Computed values

compound, space group, method, shear modulus [GPa], Young's modulus [GPa]
BeLi₂Pd₂, R-3m, DFT-r2SCAN, 30, 81
Al₂Fe₃, Pmmm, DFT-r2SCAN, 62, 154
CaCdSe₂, P3m1, r²SCAN+rVV10, 12, 34
As₂Co₄FeMn₃, I4/mmm, DFT-r2SCAN, 58, 151
AsNbO₅, P4/n, DFT-r2SCAN, 54, 124
Cu6GaGe, P-6m2, DFT-r2SCAN, 52, 140
Pt₇Rh₂Sc₃, P4/mmm, DFT-r2SCAN, 104, 269
B₆LuTa₂, R-3m, DFT-r2SCAN, 233, 543
Sc3HfC3, I4132, DFT (LDA), 93, 226
ordered Ba₀.₂Sr₀.₈O, R-3m, DFT-r2SCAN, 46, 117
copper selenophosphate, I-42m, DFT-r2SCAN, 30, 80
BaPt₆₃, Fm-3m, DFT-r2SCAN, 51, 144
AgGeInS₄, Pna2₁, DFT-r2SCAN, 15, 39
GdBi23TeSe29S6, Cm, r²SCAN+rVV10, 16, 41
BGeLiMgO₅, Pbam, r²SCAN+rVV10, 87, 221
barium cyanamide, I4/mcm, r²SCAN+rVV10, 31, 81
LuAP, P2₁/m, DFT-r2SCAN, 73, 192
ordered Ge₀.₁₂₅Si₀.₈₇₅C, R3m, DFT-r2SCAN, 189, 439
Be2Ge2AsP3, Pc, DFT-r2SCAN, 67, 160
HgScIO6, P-31c, r²SCAN+rVV10, 26, 73
InP₂Rh₂, I4/mmm, r²SCAN+rVV10, 21, 57
ordered Ga₀.₅Al₀.₅P, P-4m2, DFT-r2SCAN, 54, 136
Br₃Cl₇TeW₆, R32, r²SCAN+rVV10, 10, 25
C₉Ga₂W₁₀, P-6m2, DFT-r2SCAN, 221, 540
Al₂LiRh, Cmme, DFT-r2SCAN, 77, 193
Al₆MgO₁₆Sc₄, C2/m, DFT-r2SCAN, 82, 209
O₂PbZn, P-3m1, DFT-r2SCAN, 16, 41
Sr3SbI3, I4132, DFT-r2SCAN, 11, 27
FeIrMn₂Os₂, P4/mmm, DFT-r2SCAN, 149, 370
IrO₄V, P2₁, r²SCAN+U, 100, 264
Mg2PtGa, P63/mmc, DFT-r2SCAN, 54, 137
ordered ScAs₀.₅P₀.₅, I4₁/amd, DFT-r2SCAN, 65, 160